With DFT (r2SCAN), we obtain for Ag1 Al1 Sc4 Se8 in P-42m a C13 of 19.10 GPa, a C33 of 25.94 GPa, a C44 of 9.79 GPa, a Poisson's ratio (Hill) of 0.339, a longitudinal acoustic velocity (polycrystalline average) of 2.970 km/s and a polycrystalline transverse sound velocity of 1.465 km/s. With DFT (PBEsol), we obtain for Rb4CdAs2 in R-3m (on the lattice of K4CdAs2) a C13 of 13.38 GPa, a C33 of 43.96 GPa, a C44 of 4.75 GPa, a Poisson's ratio (Hill) of 0.349, a longitudinal acoustic velocity (polycrystalline average) of 2.902 km/s and a polycrystalline transverse sound velocity of 1.398 km/s. With DFT (r2SCAN), we obtain for RbK2Cu3Bi2 in R-3m a C13 of 13.36 GPa, a C33 of 35.01 GPa, a C44 of 15.30 GPa, a Poisson's ratio (Hill) of 0.272, a longitudinal acoustic velocity (polycrystalline average) of 2.544 km/s and a polycrystalline transverse sound velocity of 1.424 km/s. Calculations on Ba2 Mg1 S3 in P-3m1 with DFT (PBEsol) yield a C13 of 39.51 GPa, a C33 of 89.23 GPa, a C44 of 34.46 GPa, a Poisson's ratio (Hill) of 0.314, a longitudinal acoustic velocity (polycrystalline average) of 4.474 km/s and a polycrystalline transverse sound velocity of 2.331 km/s. Calculations on Al5 Mo1 Rh4 in P4/mmm (lattice fixed to that of Ti5MoRh4) with DFT (r2SCAN) yield a C13 of 93.86 GPa, a C33 of 259.5 GPa, a C44 of 84.42 GPa, a largest atomic spin magnetic moment of 1.125 μ_B and a Poisson's ratio (Hill) of 0.317. Calculations on Nb1 Pt1 in P4/nmm with DFT (r2SCAN) yield a C13 of 164.1 GPa, a C33 of 337.3 GPa, a C44 of 107.1 GPa and a Poisson's ratio (Hill) of 0.357. With WC, we obtain for Ba1 O8 Sn1 V2 in P-3m1 a C13 of 49.70 GPa, a C33 of 113.0 GPa, a C44 of 19.65 GPa, a Poisson's ratio (Hill) of 0.366, a longitudinal acoustic velocity (polycrystalline average) of 5.181 km/s and a polycrystalline transverse sound velocity of 2.378 km/s. Calculations on Sr1 Te3 in P-42_1m with DFT (PBEsol) yield a C13 of 22.09 GPa, a C33 of 66.85 GPa, a C44 of 23.73 GPa, a Poisson's ratio (Hill) of 0.253, a longitudinal acoustic velocity (polycrystalline average) of 3.230 km/s and a polycrystalline transverse sound velocity of 1.857 km/s.